Calculated properties

Pt2FePd (space group Imm2); SevenNet-0 (machine-learned potential); volume per atom 14.4 Å³/atom
karrooite (MgTi2O5), -1.6% biaxial strain in the (010) plane; DFT-r2SCAN (remark: doubtful); electron effective mass m* 2.12 m_0
Mo2IrCo (space group P4/mmm); DFT-r2SCAN; DOS within ~0.2 eV of EF 0.530 states/eV per atom; Fermi-surface average of vF 6.077 10⁵ m/s; Voigt–Reuss–Hill shear modulus 152.8 GPa; Hill-averaged Young's modulus 392.3 GPa; second-order elastic constant C11 413.6 GPa; second-order elastic constant C12 266.9 GPa
GeCO4 (space group I-4); DFT-HSE06; crystal density 3.700 g/cc; mean nearest-neighbour distance 1.445 angstrom; lattice constant a 4.476 angstrom; cell length c 6.660 angstrom; mean distance between the carbon site and the 4 closest atoms 1.384 angstrom
RbKCdTe (space group F-43m); DFT-HSE06; calculated bandgap energy 1.96 eV
Al2AgAuO4 (space group P-6m2); WC; electron effective mass m* 0.53 m_0
ZrNb3AlN5 (space group Imm2), on the lattice of ZrNb3CrN5; DFT-PBEsol; calculated bandgap energy 0.00 eV
CaCd2SSe2 (space group Imm2); DFT-PBEsol; calculated minimum direct energy gap 1.302 eV
B5SbAs4 (space group R3m); r2SCAN-L; E_form 0.05 eV/atom
ordered SnW0.5Mo0.5S4 (space group P3m1), -1.5% uniaxial strain along [1-100]; rev-vdW-DF2 (remark: doubtful: the cells may differ in a second way, such as a distortion that only some of them made, so their differences needn't come from the stated change); volume per atom 19.9 Å³/atom
Cs2SrTe2O8 (space group R-3m); SevenNet-l3i5 (machine-learned potential) (remark: without LO-TO splitting); highest phonon wavenumber at q = 0 (without LO–TO splitting) 809 1/cm
Sc2CuAlO5 (space group P3m1), on the lattice of Sc2CuGaO5; DFT-HSE06; calculated minimum direct energy gap 1.377 eV
Ag3NbSe2Te2 (space group Fmm2); DFT-PBEsol; volume per atom 24.8 Å³/atom
Ba6SSe3Te2 (space group C2/m); SCAN+rVV10 (remark: doubtful: it includes the strain energy of another functional's geometry); E_form -2.24 eV/atom
AgAu2In (space group Cmc21); DFT-PBEsol; volume per atom 18.2 Å³/atom
BaZnGa2 (space group Cmcm); PET-OMAD-S (machine-learned potential) (remark: without LO-TO splitting); highest phonon wavenumber at q = 0 (without LO–TO splitting) 195 1/cm
VCr7 (space group I4/mmm); r2SCAN+rVV10 (remark: doubtful: the reference from which the result counts may be unsound); E_form 0.18 eV/atom
MnAg3 (space group P4/mmm), +2.4% shear strain between [110] and [001]; DFT-PBEsol; net spin moment 0.00 μ_B/atom
ZrTiTe4 (space group P2/m), +2% uniaxial strain along [001], other dimensions held; v2-sregTM; DOS within ~0.2 eV of EF 0.340 states/eV per atom
Zr6CAs (space group R-3); DFT-PBEsol; DOS within ~0.2 eV of EF 0.790 states/eV per atom; Voigt–Reuss–Hill shear modulus 32.21 GPa; Hill-averaged Young's modulus 87.75 GPa; second-order elastic constant C11 159.0 GPa; second-order elastic constant C12 73.77 GPa; second-order elastic constant C13 75.65 GPa
Pt2NiSi3 (space group R3m); DFT-PBEsol; DOS within ~0.2 eV of EF 0.394 states/eV per atom
Na3Mn2BiO6 (space group C2), +2.25% biaxial strain in the (001) plane; DFT-PBEsol; volume per atom 12.6 Å³/atom
Zr4B2SbS (space group P-6m2); SevenNet-l3i5 (machine-learned potential); frequency of the lowest Γ-point optical mode (negative values denote imaginary frequencies) 80.41 1/cm
AlBrI2 (space group P-1), at 4 GPa; r2SCAN+D3(BJ); calculated bandgap energy 2.89 eV